{"compound": "GeO2/Ge(111) interface", "system": "O atom (bonded to 2 Ge at 1.73 to 1.79 Å with an angle of 136°; 3.6 Å from the defect's centre; 0.5 Å into the amorphous GeO2 from the interface) at a Ge dangling bond (backed by three Ge) (charge 0; spin moment 1 μB; 1.0 Å into the Ge from the interface) in a stack", "method": "HSE06", "remark": "one small model of the interface", "ground-state IAO charge of O [e]": -0.83}
{"compound": "thermal atomic layer deposition of W on W(110) using W(CH3)6, O3 and H2, pulsed in that order", "system": "doses: 10 Pa for 2 s then 100 Pa for 10 s then 100 Pa for 10 s, with 5 s purges", "method": "a mean-field microkinetic model on r2SCAN+rVV10//rev-vdW-DF2 (worse than guessing on published processes)", "remark": "this model missed its lab check; the model has no sink for the precursor's carbon, so any that stays limits growth; saturation is unsure, as dense layers rebuild the surface", "minimum temperature of the ALD window, scanned from 50 to 400 °C [°C]": 250}